r2SCAN+rVV10 predicts that MgGa2Te4 [I-4] has a calculated density of 5.01 g/cc, a decomposition energy (negative if stable) of -5 meV per atom and an atomisation energy per atom of 3.13 eV atom⁻¹.
r2SCAN gives Hf5Ga3 [I4/mcm] a calculated density of 11.75 g/cc, a decomposition energy (negative if stable) of 68 meV per atom, an atomisation energy per atom of 5.49 eV atom⁻¹ and a density of states at the Fermi level of 0.58 per eV per atom.